DFT results

| formula | method | shortest adatom–Mo bond length at the global-minimum site [Å] | had at the global-minimum site (zero at the clean surface's outermost atom) [Å] | Bader charge at the preferred adsorption site [e] | adatom spin moment magnitude (Hirshfeld) at the preferred adsorption site [μB] |
|---|---|---|---|---|---|
| isolated Ti adatom on Mo(110) under 3% biaxial compressive strain | r2SCAN+rVV10 | 2.54 | 2.01 | 0.79 | 1.16 |